{"compound": "SnSi4C5", "space_group": "I-4m2, #119", "system": "neutral missing carbon atom (site 1 of 3), simulation box of 50 atoms", "method": "PBE+D3(BJ)", "net magnetic moment of the simulation cell (spin only) [μ_B]": 2, "highest spin moment of any atom [μ_B]": 0.122}
{"compound": "GeSiO4", "space_group": "Cc", "system": "neutral Ge vacancy (site 1 of 2), 24-atom cell", "method": "DFT (PBEsol)", "net magnetic moment of the simulation cell (spin only) [μ_B]": 4, "highest spin moment of any atom [μ_B]": 0.949}
{"compound": "Mg2TiGeO6", "space_group": "R3", "system": "Ga substituting for Ti, 1 in 4", "method": "DFT (PBEsol)", "net magnetic moment of the simulation cell (spin only) [μ_B]": 1, "highest spin moment of any atom [μ_B]": 0.085}
{"compound": "Hf3ZrSe6Te2", "space_group": "Pm", "system": "neutral Se vacancy (site 2 of 6), 24-atom cell", "method": "DFT (PBE)", "remark": "doubtful: the moment doesn't fit the electron count, so bands are partly filled on this k-mesh", "net magnetic moment of the simulation cell (spin only) [μ_B]": 1.117, "highest spin moment of any atom [μ_B]": 0.383}
{"compound": "AlRuMnTa", "space_group": "F-43m, #216", "system": "copper substitutional on manganese, 25% Cu-doped", "method": "BLYP", "net magnetic moment of the simulation cell (spin only) [μ_B]": 0.004, "highest spin moment of any atom [μ_B]": 0.002}
{"compound": "spinel In2MgO4", "space_group": "Fd-3m, #227", "system": "neutral missing magnesium atom, simulation box of 28 atoms", "method": "AM05", "net magnetic moment of the simulation cell (spin only) [μ_B]": 2, "highest spin moment of any atom [μ_B]": 0.365}
{"compound": "Al3InN4", "space_group": "P-43m", "system": "Fe substituting for In, 1 in 4", "method": "r2SCAN meta-GGA", "net magnetic moment of the simulation cell (spin only) [μ_B]": 5, "highest spin moment of any atom [μ_B]": 3.864}
{"compound": "wurtzite ZnO", "system": "nitrogen substitutional on oxygen, 5.56% N-doped", "method": "DFT (PBEsol)", "remark": "doubtful", "net magnetic moment of the simulation cell (spin only) [μ_B]": 0.905}
{"compound": "KRbAs2F12", "space_group": "P-1, #2", "system": "germanium substitutional on arsenic, on 1 of 4 sublattice sites", "method": "r2SCAN meta-GGA", "net magnetic moment of the simulation cell (spin only) [μ_B]": 1, "highest spin moment of any atom [μ_B]": 0.154}
{"compound": "Ga3AlN4", "space_group": "P-43m", "system": "Pb substituting for Al, 1 in 4", "method": "DFT (PBEsol)", "remark": "doubtful: the moment doesn't fit the electron count, so bands are partly filled on this k-mesh", "net magnetic moment of the simulation cell (spin only) [μ_B]": 0.594, "highest spin moment of any atom [μ_B]": 0.088}
{"compound": "BiNa3O4", "space_group": "Cmmm, #65", "system": "nitrogen substitutional on oxygen (6-fold site), doped with 25% nitrogen, biaxially strained by -0.8% in the ordered crystal's own (001) plane", "method": "DFT (PBEsol)", "net magnetic moment of the simulation cell (spin only) [μ_B]": 1, "highest spin moment of any atom [μ_B]": 0.651}
{"compound": "PdBr2", "space_group": "C2/c", "system": "Te substituting for Br, 4.17% Te", "method": "DFT (PBEsol)", "net magnetic moment of the simulation cell (spin only) [μ_B]": 1, "highest spin moment of any atom [μ_B]": 0.579}
{"compound": "InGaAlP3", "space_group": "Cm", "system": "neutral P vacancy (next to 1 Al, 2 Ga and 1 In), under +1.6% of biaxial strain in the (100) plane (on the ordered crystal's own axes), 36-atom cell", "method": "DFT-LDA", "remark": "doubtful", "net magnetic moment of the simulation cell (spin only) [μ_B]": 0.106, "highest spin moment of any atom [μ_B]": 0.024}
{"compound": "GaAlN2", "space_group": "P3m1", "system": "Mn substituting for Al (site 2 of 2), under +2% of biaxial strain in the (0001) plane, 25% Mn", "method": "PBEsol+U", "net magnetic moment of the simulation cell (spin only) [μ_B]": 4, "highest spin moment of any atom [μ_B]": 4.017}
{"compound": "PdCs2Cl4", "space_group": "P4/mmm, #123", "system": "neutral missing palladium atom, simulation box of 28 atoms", "method": "r2SCAN meta-GGA", "net magnetic moment of the simulation cell (spin only) [μ_B]": 2, "highest spin moment of any atom [μ_B]": 0.211}
{"compound": "Sc2LuF9", "space_group": "Cmmm, #65", "system": "neutral interstitial lutetium, simulation box of 24 atoms", "method": "r2SCAN meta-GGA", "net magnetic moment of the simulation cell (spin only) [μ_B]": 1, "highest spin moment of any atom [μ_B]": 0.211}